compound; case; method; remark; result
gaseous ScH2(NH2); name: amidodihydridoscandium; ωB97M-V//ωB97X-D3(BJ); -; "Sc 3d weight in the excess-electron MO of the relaxed anion 45 %; Sc 4s weight in the excess-electron MO of the relaxed anion 26 %; contribution from outside the free atoms' occupied shells to the extra electron's orbital in the optimised anion 27 %; RMS orbital radius of the additional electron in the relaxed negative ion 2.1 angstrom"
reaction Al(hfac)(CH3)* → Al(hfac)* + CH3* on Rh(111); hfac: hexafluoroacetylacetonate; optB88-vdW//rev-vdW-DF2; the same calculation in rev-vdW-DF2 missed its lab check; activation barrier relative to the adsorbed reactant 0.72 eV
an O vacancy holding one H in amorphous In-Ga-Zn oxide (In:Ga:Zn = 5:1:6); mean over sites, Fermi level at the conduction band minimum, against ½O2 and ½H2; DD-PBE0; "a learned potential made the glass; not checked against measurements; some of its traps are shallow in r2SCAN, and may ionise in a larger cell"; formation energy of the defect in the -1 charge state 4.35 eV
bare Pnma-NiSi(010) (shortest cell edge along b); "surface Si atom (bonded to 4 Ni and Si, and to N of the adsorbate; level with the adsorbate-free surface's top heavy atom) beside intact adsorbed NO, surface concentration Γ = 0.89 nm⁻²"; RPBE ΔSCF on r2SCAN+rVV10 geometries; "its lab check passed, but had no case like this; the thin slab distorts; the surface is metastable, as it has a lower form; at best metastable, as a reacted form is lower"; "Si 2p3/2 core-level binding energy relative to E_F (calibrated against one experimental peak) 99.63 eV; ΔE_B(Si 2p3/2) relative to the substrate line -0.05 eV"
bcc Nb; -; DFT-PBEsol; not checked against measurements; "areal ballistic conductance for transport normal to the (001) plane 1.99 ×10¹⁵ S/m²; areal ballistic conductance for transport normal to the (110) plane 1.93 ×10¹⁵ S/m²; areal ballistic conductance for transport normal to the (111) plane 1.94 ×10¹⁵ S/m²; orientation-averaged ballistic conductance per unit area 1.95 ×10¹⁵ S/m²"
L12 ScAl3; after r2SCAN structural relaxation; LAK; -; "areal ballistic conductance for transport normal to the (001) plane 0.580 ×10¹⁵ S/m²; areal ballistic conductance for transport normal to the (110) plane 0.570 ×10¹⁵ S/m²; areal ballistic conductance for transport normal to the (111) plane 0.545 ×10¹⁵ S/m²"
Ruddlesden-Popper Sr3Ti2O7 with 1 Pb for Sr in 2 formula units; stress-free, space group P1, the ideal Ruddlesden-Popper cell's axes a ≤ b; r2SCAN+rVV10; not checked against measurements; "unit-cell edge length a 3.890 angstrom; lattice parameter b 3.900 angstrom; cell length c 20.383 angstrom; cell volume divided by the number of formula units 154.61 Å3; average inter-octahedral bond angle at the shared anions 176.7 degrees; largest deviation of α, β or γ from 90° 0.6 degrees"
YF3(010); ligand transfer F* + BCl3 → Cl* + BFCl2, which hands Cl to a top Y atom (originally bonded to 8 F), A = 1.66 nm² per surface cell; ωB97M-V//r2SCAN+rVV10; not checked against measurements; "adsorption energy of the unreacted molecule (negative = exothermic) -1.01 eV; ΔE_rxn (separated reactants → separated products) -0.53 eV; final-state energy before desorption, relative to the separated reactants -0.87 eV; desorption energy of the gaseous reaction product 0.34 eV"